Computed values

triclinic Fe₃Al₂Si₃(001) on an orthorhombic LaOS(111) substrate; r2SCAN+rVV10 with HSE06 band edges; valence-band offset (Fe₃Al₂Si₃ minus LaOS): 0.04 eV; conduction-band offset (Fe₃Al₂Si₃ minus LaOS): -1.47 eV